Calculated properties

r2SCAN+U run on monoclinic Y2MgCoO6 (P2_1/c, #14) finished: elastic constant (C44) = 124 GPa, elastic constant (C55) = 85.5 GPa, elastic constant (C66) = 45.4 GPa, elastic constant (C15) = 9.0 GPa, elastic constant (C25) = -5.9 GPa, elastic constant (C35) = -14.2 GPa
r2SCAN meta-GGA run on B2 ZrRu finished: elastic constant (C11) = 363 GPa, elastic constant (C12) = 108 GPa, elastic constant (C44) = 69.3 GPa
r2SCAN meta-GGA run on tetragonal CaNiRh2C (P4/mmm, #123) finished: elastic constant (C11) = 320 GPa, elastic constant (C12) = 128 GPa, elastic constant (C13) = 118 GPa, elastic constant (C33) = 261 GPa, elastic constant (C44) = 64.5 GPa, elastic constant (C66) = 77.4 GPa
r2SCAN meta-GGA run on rhombohedral Bi2MgZrO6 (R3, #146) finished: elastic constant (C11) = 175 GPa, elastic constant (C12) = 92.0 GPa, elastic constant (C13) = 32.5 GPa, elastic constant (C33) = 128 GPa, elastic constant (C44) = 33.4 GPa, elastic constant (C14) = 24.2 GPa
r2SCAN meta-GGA run on orthorhombic ScZnAlSn (Pmmm, #47) finished: elastic constant (C11) = 152 GPa, elastic constant (C12) = 39.4 GPa, elastic constant (C13) = 52.1 GPa, elastic constant (C22) = 139 GPa, elastic constant (C23) = 51.5 GPa, elastic constant (C33) = 145 GPa
r2SCAN meta-GGA run on tetragonal Ir2HfAl (I4/mmm, #139) finished: elastic constant (C11) = 346 GPa, elastic constant (C12) = 196 GPa, elastic constant (C13) = 164 GPa, elastic constant (C33) = 393 GPa, elastic constant (C44) = 117 GPa, elastic constant (C66) = 176 GPa
r2SCAN+rVV10 run on Cu2InGaTe2Se2 (C2) finished: elastic constant (C46) = -0.4 GPa
r2SCAN meta-GGA run on tetragonal Pt6GaSn (I-42m, #121) finished: elastic constant (C11) = 328 GPa, elastic constant (C12) = 159 GPa, elastic constant (C13) = 179 GPa, elastic constant (C33) = 295 GPa, elastic constant (C44) = 79.9 GPa, elastic constant (C66) = 57.9 GPa
r2SCAN+rVV10 run on orthorhombic CsBaPS4 (Pnma, #62) finished: elastic constant (C11) = 37.9 GPa, elastic constant (C12) = 10.7 GPa, elastic constant (C13) = 24.9 GPa, elastic constant (C22) = 56.9 GPa, elastic constant (C23) = 14.4 GPa, elastic constant (C33) = 39.5 GPa
r2SCAN+rVV10 run on orthorhombic Ba3AlSb3 (Cmce, #64) finished: elastic constant (C11) = 67.2 GPa, elastic constant (C12) = 18.9 GPa, elastic constant (C13) = 14.1 GPa, elastic constant (C22) = 65.6 GPa, elastic constant (C23) = 19.2 GPa, elastic constant (C33) = 73.5 GPa
r2SCAN meta-GGA run on La3Mg3Pd2In (P-62m) finished: elastic constant (C11) = 77.6 GPa, elastic constant (C12) = 38.7 GPa, elastic constant (C13) = 47.5 GPa, elastic constant (C33) = 99.1 GPa, elastic constant (C44) = 32.3 GPa
r2SCAN meta-GGA run on monoclinic V5Ru6Si (P2/m, #10) finished: elastic constant (C46) = 11.2 GPa
r2SCAN+rVV10 run on triclinic BiTe2Br4 (P-1, #2) finished: elastic constant (C45) = -0.4 GPa, elastic constant (C46) = -0.3 GPa, elastic constant (C56) = 1.8 GPa
r2SCAN+rVV10 run on rhombohedral SrZn3Sb3 (R-3, #148) finished: elastic constant (C15) = -7.2 GPa
r2SCAN meta-GGA run on monoclinic ordered HfGa0.5Al0.5 (P2_1/m, #11) finished: elastic constant (C44) = 133 GPa, elastic constant (C55) = 76.4 GPa, elastic constant (C66) = 81.4 GPa, elastic constant (C15) = -1.0 GPa, elastic constant (C25) = -15.6 GPa, elastic constant (C35) = 23.2 GPa
r2SCAN meta-GGA run on hexagonal Y2RhAl3 (P6_3/mmc, #194) finished: elastic constant (C11) = 176 GPa, elastic constant (C12) = 55.8 GPa, elastic constant (C13) = 64.1 GPa, elastic constant (C33) = 203 GPa, elastic constant (C44) = 72.3 GPa
r2SCAN+rVV10 run on tetragonal MnSn4Se5 (I4, #79) finished: elastic constant (C16) = -17.6 GPa
r2SCAN meta-GGA run on CrRu5Ga4 (P4/mmm) finished: elastic constant (C11) = 344 GPa, elastic constant (C12) = 170 GPa, elastic constant (C13) = 169 GPa, elastic constant (C33) = 342 GPa, elastic constant (C44) = 131 GPa, elastic constant (C66) = 133 GPa
r2SCAN meta-GGA run on ThCN (C2/m) finished: elastic constant (C46) = 4.5 GPa
r2SCAN+rVV10 run on triclinic C7H7N2O8Pr (P-1, #2) finished: elastic constant (C44) = 15.2 GPa, elastic constant (C55) = 20.2 GPa, elastic constant (C66) = 13.7 GPa, elastic constant (C14) = -1.5 GPa, elastic constant (C15) = 5.4 GPa, elastic constant (C16) = -10.8 GPa
r2SCAN meta-GGA run on orthorhombic Y2Ag3Zn (Pmm2, #25) finished: elastic constant (C11) = 72.3 GPa, elastic constant (C12) = 47.4 GPa, elastic constant (C13) = 52.7 GPa, elastic constant (C22) = 132 GPa, elastic constant (C23) = 84.6 GPa, elastic constant (C33) = 129 GPa
r2SCAN meta-GGA run on YMgPt4Si2 (Amm2) finished: elastic constant (C44) = 81.2 GPa, elastic constant (C55) = 40.7 GPa, elastic constant (C66) = 60.9 GPa
r2SCAN+rVV10 run on monoclinic SrCaSn2Te4 (P2/m, #10) finished: elastic constant (C46) = 16.3 GPa
r2SCAN meta-GGA run on tetragonal Sr2Zn3InAl4 (P-4m2, #115) finished: elastic constant (C11) = 113 GPa, elastic constant (C12) = 13.2 GPa, elastic constant (C13) = 43.4 GPa, elastic constant (C33) = 96.8 GPa, elastic constant (C44) = 46.6 GPa, elastic constant (C66) = 38.0 GPa
r2SCAN meta-GGA run on orthorhombic ZrTi2Ge (Cmcm, #63) finished: elastic constant (C11) = 185 GPa, elastic constant (C12) = 69.8 GPa, elastic constant (C13) = 117 GPa, elastic constant (C22) = 257 GPa, elastic constant (C23) = 70.8 GPa, elastic constant (C33) = 181 GPa
r2SCAN meta-GGA run on triclinic BaCa2Ge3O9 (P-1, #2) finished: elastic constant (C44) = 28.5 GPa, elastic constant (C55) = 33.5 GPa, elastic constant (C66) = 39.4 GPa, elastic constant (C14) = 2.8 GPa, elastic constant (C15) = 0.7 GPa, elastic constant (C16) = -0.4 GPa
r2SCAN+U run on TiTaVO6 (P42nm) finished: elastic constant (C11) = 302 GPa, elastic constant (C12) = 204 GPa, elastic constant (C13) = 163 GPa, elastic constant (C33) = 446 GPa, elastic constant (C44) = 70.6 GPa, elastic constant (C66) = 214 GPa
r2SCAN+U run on Mg2CoV2O8 (Cmce) finished: elastic constant (C44) = 61.5 GPa, elastic constant (C55) = 74.7 GPa, elastic constant (C66) = 62.3 GPa
r2SCAN meta-GGA run on tetragonal Mg4PtZn3 (P4/mmm, #123) (remark: elastically unstable) finished: elastic constant (C11) = 70.2 GPa, elastic constant (C12) = 72.4 GPa, elastic constant (C13) = 65.6 GPa, elastic constant (C33) = 68.8 GPa, elastic constant (C44) = 62.4 GPa, elastic constant (C66) = 63.1 GPa
r2SCAN meta-GGA run on monoclinic Ba2ScTaS6 (P2_1/c, #14) finished: elastic constant (C11) = 112 GPa, elastic constant (C12) = 59.4 GPa, elastic constant (C13) = 60.1 GPa, elastic constant (C22) = 114 GPa, elastic constant (C23) = 43.7 GPa, elastic constant (C33) = 131 GPa
r2SCAN meta-GGA run on Fe3Ni4Al (I4/mmm) finished: elastic constant (C11) = 242 GPa, elastic constant (C12) = 145 GPa, elastic constant (C13) = 157 GPa, elastic constant (C33) = 274 GPa, elastic constant (C44) = 114 GPa, elastic constant (C66) = 135 GPa
r2SCAN meta-GGA run on AlPO4-31 (R-3, #148) finished: elastic constant (C15) = -4.9 GPa